Relaxed structures from a DFT study of interstitial Si near the interface of HfO2/SiO2 on Si(001)

They can include metastable forms and reference structures, such as a clean host or a free molecule. Learned potentials proposed many of the starting structures, and made any amorphous part.

A periodic cell (H4Hf33O130Si123), relaxed in HSE06:
290
Lattice="10.8885 0 0 0 10.8885 0 1.0762 -0.3654 37.9438" pbc="T T T"
O 2.855 2.697 0.169
O 8.319 8.087 0.224
Si 4.031 3.821 0.298
Si 9.461 9.24 0.272
Si 1.591 1.702 0.423
Si 2.003 7.031 0.373
Si 4.103 9.368 0.447
Si 7.195 6.951 0.501
Si 7.503 1.769 0.58
Si 9.169 3.543 0.633
Si 2.817 0.026 1.634
Si 0.238 8.116 1.551
Si 8.474 -0.014 1.721
Si 5.666 2.746 1.669
Si 3.017 5.433 1.719
Si 8.293 5.356 1.807
Si 5.628 8.162 1.761
Si 0.095 2.726 1.864
Si 4.263 1.347 2.992
Si 9.777 6.761 3.003
Si 1.52 9.497 3.012
Si 1.553 4.125 3.075
Si 4.332 6.766 3.138
Si 7.029 9.54 3.06
Si 9.774 1.257 3.204
Si 6.917 4.07 3.171
Si 5.618 -0.009 4.394
Si 2.917 2.706 4.386
Si 0.202 5.452 4.446
Si 8.396 8.128 4.378
Si 2.902 8.152 4.396
Si 8.338 2.669 4.45
Si 5.632 5.427 4.547
Si 0.244 10.797 4.506
Si 1.596 1.334 5.797
Si 6.966 1.324 5.794
Si 4.239 4.04 5.815
Si 9.723 4.053 5.785
Si 1.555 6.805 5.791
Si 7.048 6.797 5.813
Si 4.275 9.505 5.774
Si 9.723 9.455 5.808
Si 8.343 -0.05 7.121
Si 0.202 2.686 7.141
Si 2.896 5.43 7.143
Si 5.65 8.15 7.146
Si 2.938 -0.022 7.171
Si 5.618 2.686 7.155
Si 8.38 5.409 7.175
Si 11.079 8.114 7.177
Si 4.298 1.332 8.548
Si 9.698 1.314 8.476
Si 6.982 4.041 8.508
Si 1.553 4.07 8.502
Si 4.28 6.769 8.497
Si 1.556 9.486 8.508
Si 7.015 9.497 8.52
Si 9.732 6.761 8.557
Si 11.029 -0.07 9.831
Si 5.681 -0.03 9.888
Si 2.933 2.739 9.861
Si 8.331 2.658 9.852
Si 5.628 5.407 9.87
Si 11.092 5.392 9.899
Si 2.937 8.135 9.864
Si 8.35 8.125 9.903
Si 1.516 1.333 11.082
Si 9.672 4.025 11.195
Si 1.579 6.775 11.232
Si 6.969 6.758 11.25
Si 4.338 9.478 11.217
Si 7.02 1.31 11.296
Si 4.302 4.07 11.287
Si 9.693 9.49 11.286
Si 2.928 0.034 12.387
Si 11.014 2.595 12.464
Si 8.333 5.383 12.58
Si 2.952 5.474 12.634
Si 11.096 8.117 12.591
Si 8.321 -0.081 12.719
Si 5.676 2.692 12.653
Si 5.659 8.12 12.668
Si 1.486 4 13.708
Si 1.661 9.549 13.757
Si 4.235 1.294 13.877
Si 9.709 6.747 13.929
Si 9.754 1.269 14
Si 7.042 4.03 14.053
Si 4.261 6.84 14.111
Si 6.989 9.443 14.169
Si 2.603 2.497 15.055
Si 10.896 5.112 15.095
Si 0.569 0.137 15.179
Si 3.29 8.734 15.222
Si 5.058 10.397 15.169
Si 8.701 2.875 15.338
Si 5.901 5.662 15.334
Si 8.234 7.796 15.451
O 1.573 1.353 15.599
O 9.824 4.014 15.738
O 7.057 6.722 15.789
H 0.818 5.745 16.157
O 3.022 3.344 16.378
H 5.241 0.049 16.549
O 11.226 10.225 16.593
O 8.173 2.142 16.717
O 5.298 5.122 16.735
O 2.545 8.677 16.708
O 8.985 8.045 16.899
Si 1.325 9.351 17.557
Si 2.604 3.359 17.94
O 10.058 5.883 17.99
O 1.086 3.941 18.122
O 6.413 3.248 18.227
Si 5.363 4.493 18.206
Si 9.846 7.476 18.16
O 11.289 8.196 18.204
Si 7.908 2.587 18.277
Si 6.469 9.511 18.318
O 2.751 1.848 18.475
O 9.253 3.469 18.627
O 3.827 4.179 18.644
Si 10.539 4.495 18.698
O 1.952 10.255 18.74
O 5.528 8.52 19.207
O 6.015 5.493 19.288
Si 2.142 0.781 19.508
O 9.046 7.8 19.56
O 6.843 10.476 19.701
O 0.699 1.413 19.908
Si 7.687 0.981 20.084
O 10.77 4.833 20.245
O 9.228 0.522 20.331
O 3.023 0.625 20.839
Si 6.38 5.207 20.834
Si 10.499 1.188 21.045
Hf 5.866 8.777 21.128
O 7.829 4.595 21.159
Si 9.166 8.072 21.163
O 5.267 4.183 21.45
O 7.101 1.411 21.517
O 6.301 6.686 21.52
O 10.311 9.039 21.596
O 3.254 5.814 21.682
O 7.766 8.646 21.834
O 10.126 2.538 21.918
Hf 9.742 4.575 21.851
O 9.287 6.677 22.039
O 4.154 8.277 22.016
O 1.55 7.766 22.136
O 2.828 3.205 22.165
Si 3.877 4.411 22.202
O 11.069 0.358 22.308
Si 2.989 7.218 22.415
O 5.356 10.385 22.457
Hf 3.155 1.08 22.766
Hf 0.682 9.299 23.108
O 11.305 4.922 23.161
Hf 7.554 6.704 23.299
O 2.57 10.022 23.272
Hf 6.567 0.926 23.402
O 4.896 2.022 23.525
O 1.599 1.875 23.733
O 6.484 5.072 23.827
O 8.42 2.042 23.948
O 3.844 4.637 23.857
O 8.869 4.938 23.929
Hf 10.45 1.602 23.95
O 3.322 7.226 24.072
O 5.88 7.653 24.074
Hf 4.475 9.259 24.061
Hf 1.84 3.886 24.183
O 11.462 7.89 24.648
O 10.64 -0.233 24.706
Hf 10.425 6.105 24.738
O 8.711 7.5 24.766
O 6.255 10.222 24.78
O 3.737 0.4 25.02
Hf 7.512 3.655 24.991
Hf 5.044 5.968 24.998
O 11.002 3.129 25.25
O 6.577 1.726 25.451
O 1.366 5.542 25.484
Hf 4.546 2.251 25.666
O 2.719 3.063 25.893
O 5.598 4.056 25.924
Hf 2.169 7.375 25.998
O 3.717 8.847 25.974
O 6.695 6.322 26.34
O 3.763 6.08 26.513
O 8.615 9.814 26.489
O 9.764 6.049 26.604
Hf 6.837 -0.182 26.667
O 1.462 0.823 26.824
Hf 8.293 7.634 26.77
Hf 10.537 10.47 26.767
O 7.987 3.794 26.89
O 1.29 9.17 26.856
Hf 3.033 10.526 26.875
O 9.935 1.499 27.013
Hf 0.945 2.761 27.155
O 4.699 0.955 27.308
O 6.491 8.906 27.524
Hf 6.514 4.961 27.892
O 9.977 7.983 28.008
O 7.255 1.182 28.123
O 1.964 6.965 28.066
O 10.379 3.956 28.19
O 2.237 3.844 28.315
Hf 8.871 2.531 28.353
O 4.911 3.734 28.468
Hf 3.388 5.523 28.492
O 8.024 6.216 28.552
Hf 9.953 5.901 28.736
O 5.224 6.456 28.84
O 2.789 9.775 28.843
O 10.632 10.376 28.846
Hf 0.839 8.553 28.958
Hf 5.597 1.912 29.178
O 0.927 1.914 29.34
O 7.301 3.491 29.393
Hf 5.768 8.403 29.362
O 5.406 10.554 29.646
O 3.727 1.557 29.875
O 11.067 6.978 30.096
O 9.265 1.895 30.242
Hf 2.361 3.02 30.191
O 2.901 5.149 30.373
O 7.375 8.277 30.351
Hf 3.604 10.419 30.507
Hf 10.896 0.526 30.561
O 9.546 4.669 30.765
O 4.422 8.539 30.88
O 0.916 9.397 30.863
O 5.861 2.517 31.234
Hf 7.93 3.268 31.382
O 1.946 0.885 31.591
O 1.074 3.722 31.661
Si 7.72 8.446 31.918
O 3.524 3.424 32.05
Si 10.592 4.525 31.977
O 7.077 4.942 32.086
Hf 11.168 7.9 32.124
O 2.409 7.249 32.246
O 9.18 7.883 32.165
O 9.891 0.124 32.258
O 7.475 9.986 32.317
Si 4.835 2.623 32.503
Hf 2.528 5.222 32.451
O 7.837 1.74 32.624
O 11.251 5.85 32.606
O 6.525 7.617 32.737
O 3.205 9.871 32.688
Si 8.427 0.278 32.916
O 4.246 1.147 32.864
O 4.743 5.99 32.938
Hf 4.064 7.991 32.945
Si 2.737 0.504 32.982
O 9.803 3.618 33.098
Si 6.391 5.972 33.087
O 5.428 3.317 33.854
O 11.177 8.726 33.931
O 1.918 0.805 34.303
O 2.454 5.234 34.411
O 8.286 0.091 34.538
O 7.193 5.868 34.504
Si 10.001 3.453 34.754
O 3.431 7.648 34.806
O 11.522 2.898 35.112
O 3.494 2.523 35.348
O 8.811 2.515 35.273
O 9.631 4.918 35.313
O 9.265 7.465 35.257
Si 5.118 2.786 35.379
Si 2.462 6.483 35.431
Si 10.757 8.143 35.365
O 6.217 1.574 35.51
Si 1.961 1.953 35.457
Si 8.482 6.068 35.484
Si 7.829 1.252 35.56
O 11.844 7.005 35.723
O 5.435 3.771 36.642
O 10.797 9.206 36.625
O 1.873 1.243 36.911
O 2.879 5.906 36.894
O 7.849 6.001 36.978
O 8.155 0.787 37.063
H 10.723 3.595 37.244
H 5.832 9.579 37.185
O 4.094 7.876 37.916

A periodic cell (H4Hf33O130Si123), relaxed in HSE06:
290
Lattice="10.8885 0 0 0 10.8885 0 1.0762 -0.3654 37.9438" pbc="T T T"
O 2.884 2.737 0.143
O 8.353 8.117 0.207
Si 4.055 3.869 0.273
Si 9.485 9.281 0.261
Si 1.626 1.739 0.419
Si 2.037 7.072 0.374
Si 4.139 9.399 0.383
Si 7.228 6.985 0.494
Si 7.537 1.809 0.569
Si 9.21 3.581 0.592
Si 0.28 8.173 1.521
Si 2.872 0.063 1.583
Si 5.707 2.807 1.631
Si 8.522 0.036 1.7
Si 3.067 5.483 1.7
Si 5.665 8.218 1.718
Si 0.136 2.783 1.836
Si 8.348 5.395 1.769
Si 4.313 1.393 2.934
Si 9.829 6.806 2.95
Si 1.6 4.177 3.034
Si 1.575 9.55 2.965
Si 7.072 9.589 3.011
Si 6.968 4.121 3.127
Si 4.387 6.82 3.098
Si 9.827 1.308 3.167
Si 5.673 0.048 4.332
Si 2.974 2.756 4.32
Si 2.958 8.209 4.341
Si 8.451 8.177 4.306
Si 8.393 2.724 4.395
Si 0.257 5.511 4.389
Si 0.309 -0.034 4.452
Si 5.695 5.489 4.495
Si 1.662 1.394 5.73
Si 7.026 1.377 5.723
Si 4.297 4.096 5.738
Si 9.784 4.112 5.714
Si 1.612 6.863 5.722
Si 7.118 6.859 5.744
Si 9.782 9.502 5.725
Si 4.337 9.565 5.704
Si 8.412 0 7.028
Si 3.012 0.046 7.092
Si 5.683 2.747 7.067
Si 0.272 2.753 7.057
Si 2.957 5.489 7.056
Si 8.452 5.474 7.094
Si 0.255 8.179 7.094
Si 5.724 8.217 7.061
Si 9.777 1.361 8.36
Si 1.622 4.133 8.418
Si 7.052 4.104 8.402
Si 4.352 6.83 8.385
Si 1.63 9.551 8.407
Si 7.082 9.569 8.433
Si 4.37 1.405 8.462
Si 9.806 6.827 8.468
Si 11.127 0.01 9.722
Si 8.404 2.699 9.707
Si 5.69 5.464 9.746
Si 3.029 8.212 9.739
Si 5.753 0.051 9.797
Si 3.014 2.814 9.771
Si 0.283 5.467 9.804
Si 8.426 8.199 9.795
Si 1.626 1.394 10.992
Si 9.75 4.045 11.031
Si 7.022 6.825 11.096
Si 1.696 6.853 11.101
Si 4.402 9.559 11.11
Si 9.785 9.576 11.147
Si 7.095 1.406 11.183
Si 4.384 4.144 11.193
Si 3.03 0.113 12.333
Si 11.124 2.679 12.331
Si 8.36 5.381 12.345
Si 11.22 8.215 12.415
Si 3.06 5.575 12.532
Si 5.727 8.193 12.518
Si 8.42 0.019 12.558
Si 5.748 2.769 12.569
Si 9.806 6.732 13.538
Si 1.603 4.085 13.579
Si 1.729 9.635 13.681
Si 4.355 1.364 13.848
Si 9.845 1.371 13.841
Si 7.085 4.157 13.942
Si 7.083 9.527 13.948
Si 4.348 6.964 14.021
Si 10.968 5.227 14.882
Si 2.701 2.61 14.969
Si 8.41 7.838 14.993
Si 0.636 0.265 15.068
Si 8.79 3.008 15.118
Si 3.381 8.864 15.15
Si 5.221 10.447 15.112
Si 6.013 5.849 15.264
O 1.651 1.475 15.479
O 9.901 4.145 15.546
O 7.256 6.858 15.609
H 0.82 5.935 15.951
O 9.55 8.06 16.147
O 3.053 3.491 16.294
H 5.54 -0.028 16.508
O 8.271 2.26 16.477
O 11.296 10.409 16.508
O 2.64 8.875 16.645
O 5.392 5.514 16.73
Si 1.393 9.538 17.468
Si 9.954 7.644 17.655
Si 2.68 3.518 17.869
O 6.547 3.533 17.909
O 10.141 6.055 17.898
Si 7.976 2.773 17.986
O 1.164 4.115 18.11
Si 5.459 4.708 18.12
O 11.343 8.362 18.072
O 2.888 2.008 18.412
O 9.308 3.615 18.416
O 3.92 4.353 18.522
O 8.689 8.234 18.465
Si 10.569 4.649 18.611
O 1.956 10.448 18.679
O 7.658 1.55 18.987
O 6.064 5.528 19.377
Si 2.291 0.943 19.459
Si 7.934 9.058 19.616
O 6.307 8.792 19.672
O 0.962 1.722 19.986
Si 8.031 0.457 20.123
O 10.649 4.909 20.201
O 9.613 0.637 20.354
O 3.177 0.632 20.767
Si 6.369 5.125 20.913
Si 10.795 1.351 21.113
O 7.8 4.463 21.229
O 7.245 0.633 21.537
O 5.158 4.169 21.453
Hf 5.711 8.553 21.5
O 6.306 6.561 21.684
Si 8.798 8.309 21.653
O 2.978 5.687 21.787
Hf 9.725 4.668 21.872
O 3.873 8.091 21.869
O 10.267 2.614 22.037
O 2.762 3.083 22.157
Si 3.754 4.329 22.205
O 9.105 6.739 22.154
O 1.288 7.722 22.232
O 9.913 9.272 22.203
O 11.421 0.427 22.294
Si 2.733 7.13 22.473
O 7.458 8.617 22.606
O 5.123 10.242 22.625
Hf 3.073 0.975 22.717
O 11.255 4.949 23.241
Hf 11.509 9.288 23.313
O 2.544 9.935 23.374
Hf 6.535 0.678 23.45
O 4.851 1.826 23.535
Hf 7.457 6.624 23.551
O 1.648 1.85 23.904
O 8.386 1.943 23.941
O 3.777 4.521 23.874
O 6.393 4.924 23.903
Hf 10.457 1.606 23.984
O 8.807 4.893 24.029
O 3.133 7.18 24.125
O 5.65 7.522 24.147
Hf 1.784 3.848 24.265
Hf 4.311 9.202 24.283
O 10.634 -0.218 24.77
O 11.386 7.849 24.815
Hf 10.357 6.045 24.866
O 8.68 7.446 24.928
O 6.183 10.088 24.888
Hf 7.454 3.526 25.015
Hf 4.922 5.815 25.057
O 3.692 0.246 25.191
O 10.933 3.094 25.303
O 6.532 1.599 25.469
O 1.294 5.463 25.605
Hf 4.471 2.139 25.664
O 2.688 3.037 25.98
O 5.529 3.924 25.996
Hf 2.084 7.304 26.123
O 3.637 8.745 26.175
O 6.64 6.242 26.346
O 3.685 5.986 26.584
O 8.585 9.786 26.565
Hf 6.802 -0.237 26.747
O 9.727 5.988 26.734
Hf 10.495 10.457 26.844
O 1.431 0.791 26.928
O 7.933 3.719 26.918
Hf 8.238 7.583 26.897
O 1.224 9.138 26.971
Hf 2.975 10.476 27.041
O 9.904 1.477 27.074
Hf 0.909 2.733 27.232
O 4.651 0.954 27.39
O 6.477 8.832 27.591
Hf 6.466 4.901 27.918
O 9.897 7.928 28.133
O 7.215 1.139 28.183
O 1.921 6.926 28.175
O 10.333 3.909 28.265
Hf 8.826 2.492 28.408
O 2.186 3.805 28.402
O 4.856 3.73 28.561
Hf 3.356 5.474 28.585
O 7.946 6.16 28.612
Hf 9.886 5.841 28.845
O 5.183 6.42 28.882
O 10.561 10.345 28.91
Hf 11.651 8.509 29.049
O 2.703 9.736 28.987
Hf 5.546 1.896 29.203
O 0.878 1.87 29.404
O 7.255 3.457 29.429
Hf 5.74 8.342 29.427
O 5.373 10.486 29.665
O 3.694 1.511 29.934
O 11.028 6.911 30.181
O 9.211 1.867 30.304
Hf 2.316 2.961 30.261
O 7.353 8.221 30.41
O 2.871 5.091 30.458
Hf 10.842 0.486 30.629
Hf 3.61 10.384 30.593
O 9.494 4.644 30.806
O 4.402 8.491 30.945
O 11.68 9.353 30.942
O 5.808 2.489 31.26
Hf 7.873 3.224 31.429
O 1.903 0.834 31.64
O 1.015 3.673 31.709
Si 10.537 4.48 32.018
Si 7.676 8.401 31.979
O 3.457 3.357 32.128
O 7.033 4.914 32.114
Hf 11.116 7.84 32.188
O 9.835 0.118 32.326
O 2.363 7.193 32.295
O 9.127 7.828 32.251
O 7.429 9.945 32.36
Si 4.792 2.57 32.533
Hf 2.471 5.168 32.516
O 7.752 1.7 32.672
O 11.199 5.788 32.678
O 3.16 9.818 32.737
O 6.468 7.58 32.786
O 4.22 1.077 32.873
Si 8.364 0.247 32.964
Si 2.699 0.453 33.027
O 4.702 5.937 32.998
Hf 4.025 7.935 32.991
O 9.73 3.567 33.119
Si 6.35 5.931 33.128
O 5.416 3.27 33.862
O 11.171 8.714 33.962
O 1.895 0.771 34.348
O 2.409 5.205 34.473
O 7.176 5.837 34.531
O 8.223 0.059 34.584
Si 9.959 3.423 34.774
O 3.391 7.626 34.85
O 11.487 2.87 35.106
O 3.467 2.525 35.344
O 8.768 2.494 35.303
O 9.611 4.898 35.319
O 9.251 7.456 35.269
Si 5.092 2.78 35.394
Si 10.739 8.14 35.392
Si 1.937 1.949 35.47
Si 8.471 6.056 35.495
Si 2.424 6.465 35.477
Si 7.785 1.232 35.597
O 6.174 1.558 35.565
O 11.81 6.994 35.776
O 5.429 3.812 36.61
O 10.795 9.242 36.61
O 1.869 1.259 36.931
O 2.866 5.899 36.932
O 7.852 6.008 36.992
O 8.141 0.771 37.091
H 5.859 9.594 37.11
H 10.769 3.637 37.208
O 4.131 7.898 37.869

A periodic cell (H4Hf33O130Si123, charge -1, net moment 1 μB), relaxed in HSE06:
290
Lattice="10.8885 0 0 0 10.8885 0 1.0762 -0.3654 37.9438" pbc="T T T"
O 2.85 2.762 0.189
O 8.311 8.153 0.224
Si 9.466 9.293 0.249
Si 4.035 3.877 0.29
Si 1.596 1.756 0.439
Si 2.006 7.084 0.365
Si 4.097 9.432 0.427
Si 7.198 7.005 0.492
Si 7.51 1.826 0.577
Si 9.174 3.61 0.624
Si 0.242 8.18 1.538
Si 2.828 0.09 1.636
Si 8.493 0.05 1.71
Si 5.675 2.816 1.661
Si 3.031 5.501 1.712
Si 5.631 8.234 1.738
Si 8.302 5.424 1.804
Si 0.099 2.801 1.86
Si 4.269 1.424 2.987
Si 9.779 6.839 2.996
Si 1.519 9.57 3.001
Si 7.031 9.616 3.039
Si 1.558 4.206 3.066
Si 4.336 6.849 3.122
Si 9.778 1.335 3.193
Si 6.917 4.148 3.163
Si 5.629 0.073 4.381
Si 2.922 2.792 4.377
Si 8.345 2.751 4.434
Si 0.209 5.538 4.436
Si 2.907 8.236 4.38
Si 8.397 8.214 4.365
Si 0.251 -0.005 4.493
Si 5.635 5.52 4.531
Si 1.595 1.428 5.785
Si 6.975 1.415 5.778
Si 4.238 4.143 5.8
Si 9.723 4.143 5.768
Si 1.558 6.901 5.776
Si 7.045 6.892 5.8
Si 4.276 9.595 5.756
Si 9.723 9.553 5.791
Si 2.944 0.077 7.149
Si 8.353 0.052 7.112
Si 0.202 2.786 7.129
Si 5.634 2.796 7.123
Si 2.893 5.533 7.134
Si 5.649 8.25 7.134
Si 8.38 5.504 7.152
Si 11.086 8.22 7.153
Si 9.7 1.424 8.474
Si 4.305 1.455 8.499
Si 6.989 4.144 8.496
Si 1.537 4.184 8.492
Si 4.276 6.874 8.488
Si 9.728 6.871 8.517
Si 1.557 9.595 8.489
Si 7.012 9.609 8.502
Si 11.045 0.047 9.822
Si 5.684 0.118 9.846
Si 2.95 2.857 9.815
Si 8.338 2.773 9.858
Si 5.629 5.509 9.853
Si 11.062 5.515 9.88
Si 8.355 8.23 9.865
Si 2.934 8.252 9.852
Si 1.557 1.461 11.048
Si 9.656 4.16 11.213
Si 1.549 6.895 11.204
Si 6.975 6.87 11.213
Si 4.34 9.639 11.163
Si 9.687 9.6 11.247
Si 7.003 1.441 11.294
Si 4.297 4.174 11.268
Si 2.954 0.177 12.385
Si 11.087 2.755 12.415
Si 8.269 5.497 12.613
Si 2.929 5.589 12.578
Si 11.077 8.246 12.574
Si 5.684 8.298 12.564
Si 8.32 0.03 12.674
Si 5.652 2.815 12.679
Si 1.635 9.714 13.714
Si 1.535 4.121 13.754
Si 4.249 1.395 13.938
Si 9.789 1.419 13.855
Si 9.687 6.868 13.909
Si 4.218 7.066 13.918
Si 6.919 4.192 14.14
Si 6.994 9.551 14.136
Si 0.54 0.3 15.135
Si 2.638 2.613 15.145
Si 10.884 5.246 15.069
Si 8.71 2.987 15.177
Si 3.251 8.875 15.165
Si 5.082 10.471 15.208
Si 5.699 5.961 15.309
Si 8.21 7.892 15.45
O 1.552 1.488 15.623
O 9.784 4.146 15.645
O 6.989 6.857 15.77
H 0.759 5.905 16.148
O 8.375 2.013 16.458
O 3.104 3.394 16.491
O 11.156 10.319 16.496
H 5.36 -0.003 16.611
O 4.692 5.944 16.597
O 2.467 8.749 16.627
O 8.939 8.121 16.906
Si 1.285 9.497 17.483
O 6.814 3.541 17.739
O 0.939 4.024 17.922
Si 8.038 2.503 17.965
Si 2.517 3.659 17.987
O 10.016 5.95 18.004
Si 4.671 5.847 18.237
Si 9.827 7.556 18.159
O 11.244 8.358 18.183
O 9.31 3.355 18.508
O 2.011 10.52 18.509
Si 10.461 4.508 18.644
O 3.34 4.934 18.581
Si 6.609 4.84 18.717
O 2.702 2.263 18.786
O 7.503 1.331 18.917
O 4.837 7.251 19.069
Si 2.069 0.943 19.497
O 9.039 7.805 19.566
O 11.401 1.278 19.831
O 6.644 9.873 19.912
Si 7.519 0.328 20.22
O 10.689 4.705 20.21
O 9.14 0.141 20.433
Hf 5.838 8.135 20.577
O 2.877 0.633 20.84
Si 10.395 0.95 21.035
Si 6.531 4.62 20.959
Si 9.075 7.881 21.188
O 6.367 6.219 21.349
O 5.204 3.852 21.513
O 7.049 1.013 21.592
O 7.865 4.026 21.6
O 3.385 5.751 21.669
O 7.592 8.27 21.793
O 10.159 8.8 21.827
O 10.107 2.323 21.914
Hf 9.806 4.377 21.907
O 9.217 6.415 21.927
O 4.34 8.215 21.901
O 1.677 7.77 22.013
O 2.756 3.159 22.242
O 11.076 0.176 22.284
Si 3.865 4.313 22.259
Si 3.102 7.193 22.338
O 4.95 10.65 22.692
Hf 3.214 0.955 22.771
Hf 0.706 9.172 23.124
O 11.326 4.804 23.192
Hf 7.544 6.582 23.271
O 2.569 9.928 23.358
Hf 6.466 0.859 23.479
O 4.881 2.109 23.684
O 1.599 1.737 23.79
O 6.475 4.962 23.845
Hf 10.468 1.469 23.934
O 3.81 4.604 23.897
O 8.428 1.955 24.01
O 8.896 4.83 23.999
O 3.361 7.202 24
Hf 4.513 9.196 24.042
O 5.898 7.53 24.053
Hf 1.851 3.745 24.215
O 11.489 7.76 24.628
O 8.721 7.378 24.748
O 10.647 10.543 24.73
Hf 10.437 5.982 24.776
O 6.315 10.101 24.762
Hf 7.535 3.558 24.992
Hf 5.059 5.896 25.003
O 3.761 0.359 25.129
O 10.99 3.024 25.271
O 6.577 1.621 25.549
O 1.378 5.449 25.518
Hf 4.548 2.207 25.755
O 2.705 2.99 25.956
O 5.62 4.008 25.976
Hf 2.185 7.298 25.984
O 3.721 8.767 25.96
O 6.694 6.269 26.364
O 3.769 6.018 26.518
O 8.614 9.723 26.512
O 9.763 5.972 26.634
Hf 6.842 -0.246 26.676
Hf 8.297 7.55 26.756
Hf 10.538 10.389 26.781
O 1.456 0.738 26.877
O 7.991 3.712 26.912
O 1.289 9.083 26.857
Hf 3.042 10.446 26.874
O 9.933 1.412 27.055
Hf 0.931 2.679 27.167
O 4.713 0.86 27.394
O 6.463 8.846 27.544
Hf 6.506 4.876 27.889
O 9.982 7.909 28.02
O 1.96 6.887 28.067
O 7.27 1.073 28.18
O 10.372 3.881 28.22
Hf 8.86 2.457 28.366
O 2.216 3.779 28.35
O 4.9 3.636 28.476
Hf 3.378 5.452 28.49
O 8.02 6.139 28.566
Hf 9.946 5.834 28.748
O 5.215 6.379 28.857
O 2.8 9.672 28.855
O 10.635 10.297 28.874
Hf 0.849 8.48 28.957
Hf 5.591 1.808 29.198
O 0.93 1.842 29.386
O 7.288 3.415 29.411
Hf 5.758 8.331 29.368
O 5.394 10.479 29.711
O 3.719 1.482 29.925
O 11.07 6.92 30.118
Hf 2.364 2.957 30.21
O 9.265 1.839 30.272
O 2.911 5.099 30.392
O 7.37 8.233 30.363
Hf 3.574 10.339 30.521
Hf 10.892 0.463 30.576
O 9.539 4.616 30.785
O 4.409 8.46 30.901
O 0.952 9.338 30.875
O 5.858 2.458 31.264
Hf 7.923 3.21 31.382
O 1.942 0.826 31.636
O 1.075 3.678 31.677
Si 7.721 8.404 31.925
Si 10.591 4.478 31.987
O 3.518 3.375 32.079
O 7.085 4.893 32.103
Hf 11.174 7.848 32.115
O 9.182 7.844 32.176
O 9.893 0.068 32.288
O 2.407 7.2 32.27
O 7.476 9.938 32.351
Si 4.834 2.579 32.524
Hf 2.524 5.175 32.456
O 11.248 5.802 32.623
O 7.843 1.698 32.655
O 6.529 7.571 32.747
O 3.228 9.828 32.723
Si 8.43 0.234 32.939
O 4.249 1.118 32.937
Hf 4.076 7.942 32.941
Si 2.748 0.457 33.015
O 4.751 5.941 32.962
O 9.81 3.579 33.121
Si 6.398 5.926 33.094
O 5.434 3.298 33.865
O 11.194 8.698 33.922
O 1.931 0.768 34.343
O 2.45 5.213 34.43
O 7.206 5.838 34.516
O 8.281 0.067 34.57
Si 10.006 3.434 34.766
O 3.441 7.63 34.819
O 11.525 2.876 35.133
O 8.815 2.503 35.297
O 9.639 4.901 35.33
O 9.278 7.454 35.262
O 3.496 2.518 35.375
Si 5.118 2.784 35.386
Si 2.466 6.473 35.432
Si 10.771 8.135 35.355
O 6.216 1.572 35.543
Si 1.967 1.938 35.468
Si 8.494 6.057 35.484
Si 7.827 1.244 35.572
O 11.851 7.002 35.748
O 5.439 3.794 36.633
O 10.804 9.224 36.6
O 1.876 1.253 36.939
O 2.89 5.923 36.91
O 7.862 6.021 36.984
O 8.152 0.799 37.086
H 10.737 3.671 37.243
H 5.814 9.646 37.161
O 4.084 7.941 37.907
